Calculated properties

crystal  space group  case  theory  remark  result  experiment
Zr2W3B3  P2/m  -  DFT (r2SCAN)  -  atomic volume 13.3 Å³ per atom  -
FeGa3N4  P3m1  -  DFT (r2SCAN)  -  magnetization allowing for noncollinear spins 0.00 T; resultant moment per magnetic site with spin orientations relaxed 0.00 Bohr magnetons  -
Rb2(NH2)Cl  Pmn21  -  r²SCAN+rVV10  -  calculated smallest direct gap 3.06 eV  -
InAlSe2S  C2/m  -  r²SCAN+rVV10  -  formation enthalpy -0.89 eV/atom  -
Mn4Ge  I4/m  -  DFT (r2SCAN)  -  density 6.82 g/cm3; cohesive energy E_c 3.49 eV/atom; density of states at the Fermi level 0.438 per eV per atom  -
Sn3Si3Bi  P-3m1  -  DFT (r2SCAN)  -  formation enthalpy 0.20 eV/atom  -
Mn2CrSbS6  C2/m  -  r²SCAN+U+rVV10  -  net magnetic moment μ 1.10 Bohr magnetons per atom  -
Pt2CrTiO6  P31m  -  r²SCAN+U  -  density 8.90 g/cm3; energy relative to competing phases 80 meV atom⁻¹; density of states at the Fermi level 0.12 per eV per atom  -
MnFeB2  Amm2  (113) facet  DFT (r2SCAN)  -  γ_surf 2.73 J/m²  -
CaNiPd2  P4/mmm  (112) surface  DFT-PBEsol  -  γ_surf 0.96 J/m²  -
Zn2SiO4  Fddd  (001) facet  DFT (r2SCAN)  perhaps lowered by a distortion  γ_surf 0.70 J/m²  -
Ni2TiSiO6  P-1  -  r²SCAN+U  -  atomic volume 10.2 Å³ per atom  -
Er2MoO5  C2/m  -  DFT (r2SCAN)  -  modulus of rigidity 77 GPa; modulus of elasticity 203 GPa  -
V3Fe5Zn2  Cmmm  -  DFT (r2SCAN)  -  net magnetic moment μ 0.00 Bohr magnetons per atom  -
CrFe3Ru4  P4/mmm  -  DFT (r2SCAN)  -  formation enthalpy 0.08 eV/atom  -
Pt4Si  P-421c  -  DFT (r2SCAN)  -  density 17.86 g/cm3; energy relative to competing phases 120 meV atom⁻¹; cohesive energy E_c 5.84 eV/atom; density of states at the Fermi level 0.45 per eV per atom  -
YBiCoS5  P21  -  r²SCAN+rVV10  -  atomic volume 20.2 Å³ per atom  -
AlSiCN  P3m1  -  hybrid DFT (HSE06)  -  calculated electronic band gap 4.41 eV  -
CuGe2N3  Cmc21  -  DFT (r2SCAN)  -  atomic volume 11.2 Å³ per atom  -
SrS3O9  C2  -  hybrid DFT (HSE06)  -  atomic volume 17.9 Å³ per atom  -
Zr3N4  R-3m  -  DFT (r2SCAN)  -  density 6.35 g/cm3; cohesive energy E_c 6.93 eV/atom  Zr3N4 (cubic (c-Zr3N4), I-43d): density 7.15 g/cm³
Mg2CrBi  Cmmm  -  r²SCAN+rVV10  -  maximum local magnetic moment 3.19 Bohr magnetons; μ_0M 0.00 T; absolute DOS spin polarization at E_F 0.00 %  -
Ba3LuSnTaO9  P3m1  -  hybrid DFT (HSE06)  -  calculated electronic band gap 5.46 eV  -
CaLa3Mg5  P-6m2  -  DFT (r2SCAN)  -  atomic volume 30.4 Å³ per atom  -